* Ir2 O6 Y1 (P-31m): r2SCAN shear elastic modulus 56 GPa, Young modulus 152 GPa
* Li6B7C5 (P-62m): PBEsol formation energy -0.3 eV/atom
* Ba1 Bi2 Mg2 (P-3m1), temperature: 300: r²SCAN+rVV10 phonon thermal conductivity κph in the direction where it is highest, from the Boltzmann equation with r2SCAN at 300 K 7.39 W/(m K), directionally averaged lattice thermal conductivity κl at 300 K for a monoisotopic composition (Peierls–Boltzmann equation, r2SCAN) 7.26 W/(m K), four-phonon contribution to the total scattering rate of heat-carrying phonons at 300 K (BTE, r2SCAN) 20.0 %, phonon mean-free-path at a normalised accumulated thermal conductivity of 0.5 at 300 K (Peierls–Boltzmann equation, r²SCAN) 45.9 nm, BTE-calculated LTC along the a axis at 300 K using r2SCAN 7.39 W/(m K), BTE-calculated b-direction phonon thermal conductivity κph at 300 K in r2SCAN 7.39 W/(m K)
* Al1 C2 Li1 N4(010) (Pbcn): r2SCAN specific surface energy 0.6 J/m^2
* Br3 Cl1 Cs2 Hg1 (Pnma): r²SCAN+rVV10 formation energy -1.5 eV/atom
* Nb2 O9 V4 (P-3c1), gap: HSE06, wavelength: 633, thickness: 200: r²SCAN+U with independent particles and HSE06's gap variation of the optical absorption onset with polarisation 0.08 eV, α(633 nm) 34.68 per μm, photovoltaic efficiency limit for an absorber thickness of 200 nm 29.9 %, IPA optical dielectric constant 9.69
* Cu1 Lu1 O3 (Pbcm): r²SCAN+U theoretical Eg 1.0 eV
* Lu1 S3 Sb1 (Pnma): HSE06 theoretical minimum direct band gap 1.91 eV
* Bi1 Se3 Si1 (R-3), temperature: 600, bands: hse06, carriers: electrons, doping: 19: AMSET without the carriers' screening of phonons (r²SCAN's bands fitted to HSE06's, with spin-orbit coupling) AMSET-predicted Seebeck coefficient α at 600 K for 10¹⁹ cm⁻³ electron doping -219 μV K⁻¹, AMSET power factor at 600 K and optimal electron doping 3.2 μW/(cm K²), AMSET power factor at 600 K and optimal electron doping along the most favourable axis 4.6 μW/(cm K²), n-type power factor anisotropy at 600 K (AMSET, best-axis peak over worst-axis value at the same doping) 11.5, maximum figure of merit zT under electron doping at 600 K using an assumed lattice thermal conductivity 0.17
* Ca13 Ir2 Zr2 (I4/mmm): r2SCAN volumetric mass density 2.88 g/cm^3, formation energy ΔEcp relative to the most competing phases 11 meV atom⁻¹, atomisation energy per atom 3.32 eV/atom, total density of states (TDOS) at EF 0.66 per eV per atom
* AgGeAsSe3 (Cc): r2SCAN volumetric mass density 5.57 g/cm^3, formation energy ΔEcp relative to the most competing phases 58 meV atom⁻¹, atomisation energy per atom 3.03 eV/atom
* Zn3SiAs2Se2 (P-4m2), temperature: 300, grain: 20: Boltzmann equation in r²SCAN Tr(κL)/3 at 300 K from DFT (r2SCAN) and the Boltzmann transport equation 15.77 W/(m K), smallest principal value of the lattice thermal conductivity tensor at 300 K from the Boltzmann transport equation with r²SCAN 12.35 W/(m K), ratio of κL in the most conductive direction to that in the least conductive at 300 K (Boltzmann transport, r²SCAN) 1.41, mean relative spectral width of the phonon modes at 300 K from Boltzmann transport theory at the r²SCAN level 0.79 %, ratio of coherence conductivity κc to total lattice thermal conductivity κL at 300 K (BTE with the r2SCAN functional) 0.65 %, r2SCAN orientationally averaged lattice thermal conductivity κ_lat for 20 nm grains at 300 K 3.51 W/(m K)